Simulation summary

| Compound | Symmetry | System | Method | Computed band gap [eV] |
|---|---|---|---|---|
| ordered AgBr0.5I0.5 | P4/mmm, no. 123 | - | r2SCAN0 | 2.7 |
| Cr2PtB2 | Immm | on the lattice of Cr2NiB2 | HSEsol | 0.0 |
| Mn2MoSeTe5 | Cm | - | PBEsol+DMFT | 0.0 |
| C6H4F8N2O6 | P-1, no. 2 | -0.8% biaxial strain in the (100) plane | evGW@r2SCAN | 10.3 |
| Cs2InBiBr6 | Fm-3m, no. 225 | -1% biaxial strain in the (001) plane | B3LYP | 1.7 |
| ordered Sn0.5Si0.5O2 | P312, no. 149 | - | PBEsol0 | 4.5 |
| CdHg3Se3Te | Amm2, no. 38 | - | PBEsol | 0.0 |
| Cs3Ag2I | P4/mmm, no. 123 | -3% uniaxial strain along [100] | N12-SX | 0.4 |